We ran r²SCAN on the S-decorated (10-13)[1-210] symmetric tilt grain boundary in hcp Ru (substitutional at Ru site, 2.25 solute atoms/nm²) (remark: the solute changed the boundary's structure) and found that its closest S-Ru approach is 2.26 Å, its Bader-analysis charge state of the sulfur solute (negative = electrons gained) is -0.52 e and its extra boundary-normal displacement of the grains compared with the clean boundary (positive = expansion) is -0.05 Å.